First-principles data

When a sheet of TiSSe (-2.4% equibiaxial in-plane strain) is calculated with LDA (remark: doubtful), the electron work function is 5.61 eV.